Calculated properties

Q: What does r2SCAN+rVV10 give for a free-standing (-111) film of 6 cation layers cut from monoclinic (P21/c) ZrO2 (with 2 H2O taken up on each face, doped with 2 La for Zr and 1 O vacancy per 44 Å² cell, dopants in the second cation layer) (remark: not checked against measurements)?
A: The solution energy (taking up hexagonal La2O3 and giving off monoclinic ZrO2) is 0.710 eV per La.